Formula	Space group	System	Method	Remark	Result
potassium sodalite (Al₃ClK₄O₁₂Si₃)	-	-	DFT-r2SCAN	without LO-TO splitting	highest-frequency Γ mode without LO–TO splitting 1113 1/cm
InNbO₄	Pnc2	at 300 K	DFT-r2SCAN	-	frequency at 50% cumulative lattice thermal conductivity for 100 nm grains 89 1/cm; frequency at 90% cumulative lattice thermal conductivity for 100 nm grains 240 1/cm
As₂BeGe	I4̄2d	at 600 K	DFT-r2SCAN	-	phonon thermal conductivity along the a axis 21 W/mK; lattice contribution to the b-axis thermal conductivity 21 W/mK; κ_lat (c axis) 20 W/mK
BiKLi₆O₆	R3̄m	-	DFT-r2SCAN	-	specific heat at constant volume at 298 K 0.671 J/(g K)